Simulation summary

the reaction Ru(CH2CHCH2)2(cod)(g) + 3/2 (CH3)3CNH2(g) → Ru(s) + 37/6 CH3CHCH2(g) + 3/2 HCN(g) (cod: 1,5-cyclooctadiene) was studied in ωB97M-V with measured sublimation enthalpies (remark: this method missed its lab check), where its ΔH_298K for the reaction equals 2.63 eV.